Calculated properties

## YNiIn (space group P-62m), r2SCAN structure
r²SCAN results
areal ballistic conductance for transport normal to the (0001) plane: 0.632 ×10¹⁵ S/m²
areal ballistic conductance for transport normal to the (10-10) plane: 0.408 ×10¹⁵ S/m²
areal ballistic conductance for transport normal to the (11-20) plane: 0.412 ×10¹⁵ S/m²
areal ballistic conductance for transport normal to the (10-11) plane: 0.646 ×10¹⁵ S/m²

## ClF3/α-cristobalite SiO2(101) with 4.9 Si–CH3 nm⁻², coverage 0.61 per nm², reacted: split into FCl (unbound), CH3F (with CH3 from the surface, unbound) and F (on Si), 2 Cl-F bonds opened
r2SCAN+rVV10 results
remark: not checked against measurements; other products may be lower
energy of reactive adsorption from the gas phase, negative for exothermic adsorption: -4.85 eV